| crystal | case | method | volumetric mass density [g cm⁻³] | effective polar vibrational mode frequency [1/cm] |
|---|---|---|---|---|
| tetragonal (P42/nmc) ZrO2 with N on 3.12% of the anion sites and F on 3.12% of the anion sites | stress-free, Zr32O60N2F2 cell | r2SCAN+rVV10 | 6.062 | 195 |